Calculated properties

Crystal  Symmetry  Theory  Remark  Calculated band-gap energy [eV]
Ti₁₁GeSi₄  I422, No. 97  DFT (r2SCAN)  -  0.00
URb₂Br₆  P2₁/c, No. 14  HSEsol  -  3.03
Sn₂Ta₆Cs₃Sb₄  C2/m, No. 12  r²SCAN+rVV10  -  0.00
HfCu₃LiS₄  P4̄3m, No. 215  hybrid DFT (HSE06)  -  3.16
Li3B13N13  Pm  r²SCAN+rVV10  -  0.00
RhSm₂Si  Amm2, No. 38  DFT (r2SCAN)  4f levels left out  0.00
MoTh₃Ba₃Sb₂  P6̄2m, No. 189  DFT (PBEsol)  -  0.00
Be₆Zn₄Ge₃Si₇N₂₀  Pc, No. 7  hybrid DFT (HSE06)  -  5.57
Ta₂Zr₂C₃N  I4/mmm, No. 139  DFT (r2SCAN)  -  0.00
V₂Al₃Lu₃O₁₂  Ia3̄d, No. 230  hybrid DFT (HSE06)  -  3.19
Bi₂SF₄  P3̄m1, No. 164  hybrid DFT (HSE06)  -  2.86
Hf₂Ba₂Si₃O₁₂  P2₁3, No. 198  DFT (r2SCAN)  -  5.20